Computed values

When WNbCN in R3m is calculated with PBE, the average volume per atom is 10.9 Å³/atom.

When W2Mo2SSe7 in Pm (+3% biaxial strain in the (001) plane) is calculated with PBE+D3(BJ), the average volume per atom is 20.4 Å³/atom.

We ran GFN1-xTB (tight binding) on AuCu₆ in R3̄m and found that its average volume per atom is 14.9 Å³/atom.

When MgZn₂O₃ in P3m1 is calculated with revPBE+D3 (remark: doubtful: it includes the strain energy of another functional's geometry), the formation energy is -1.78 eV per atom.

We ran PBEsol on TiW in Cmmm (+1% (001) biaxial strain) and found that its density of states N(E) averaged over approximately EF ± 0.2 eV is 1.319 states/eV per atom, its mean magnitude of the group velocity on the Fermi surface is 4.191 10⁵ m/s, its strain energy per atom is 2.698 meV/atom and its ⟨σ∥⟩ (tension positive) is 3.008 GPa.

We ran r2SCAN on Sn2N2S in P63/mmc and found that its formation energy is 0.15 eV per atom.

When Nb₂CGe in P6₃/mmc (lattice parameters set to Nb₂CIn values) is calculated with SevenNet-0 (machine-learned potential) (remark: without LO-TO splitting), the highest optical phonon frequency at Γ is 525 cm-1.

When Sn₂GeSiO₈ in P2/m (+2.25% (001) biaxial strain) is calculated with rigid-ion Morse (force field), the strain energy per atom is 12.59 meV/atom and the ⟨σ∥⟩ (tension positive) is 8.416 GPa.

When NbMo₃S₈ in Imm2 (+1.6% (010) biaxial strain) is calculated with r2SCAN+D3(BJ) (remark: doubtful), the density of states N(E) averaged over approximately EF ± 0.4 eV is 0.222 states/eV per atom.

We ran PBE on ordered W₀.₇₅Mo₀.₂₅S₂ in Pmm2 (remark: doubtful: it includes the strain energy of another functional's geometry) and found that its formation energy is -0.90 eV per atom.

We ran optB88-vdW on barium hafnium sulfide (BaHfS₃) in P3m1 and found that its average volume per atom is 25.5 Å³/atom.

We ran PBEsol on Sr₂ZrHfO₆ in P4mm and found that its CBM effective mass is 0.56 mₑ.

We ran PBEsol on BaLu₂Ta in P6̄m2 and found that its crystallographic density Dx is 10.00 g/cm3, its nearest-neighbor distance averaged over all atoms is 3.126 Å, its length of lattice vector a is 3.332 Å, its lattice parameter c is 11.54 Å and its Ta-site bond length averaged over the 12 nearest neighbours is 3.195 Å.

When CuAu-ordered Ga₀.₅Al₀.₅N in P4̄m2 is calculated with GW (G0W0 from PBE), the computed bandgap energy is 4.06 eV.

When silver tantalate (AgTaO₃) in R3̄c (ε_[11̄00] = +3%, uniaxial) is calculated with HSE06@PBE, the computed minimum vertical band gap is 3.850 eV.

We ran r2SCAN on ordered In₀.₈Al₀.₂Sb in R3m and found that its formation energy is -0.23 eV per atom.